{"formula": "RuMnP₂", "sg": "P6̄m2, hexagonal", "case": "P = 3 GPa", "xc": "DFT (PBEsol)", "net magnetic moment [μB per atom]": 0.0}
{"formula": "FeMnTa", "sg": "Amm2, orthorhombic", "case": "uniaxial [100] strain of -1%", "xc": "DFT (PBEsol)", "net magnetic moment [μB per atom]": 0.0}
{"formula": "NdOCl", "sg": "Cmme, orthorhombic", "xc": "r2SCAN meta-GGA", "net magnetic moment [μB per atom]": 0.0}
{"formula": "CuBa₂S₃", "sg": "P6̄, hexagonal", "case": "in the unit cell of Ba₂CuSe₃", "xc": "PW91", "net magnetic moment [μB per atom]": 0.2}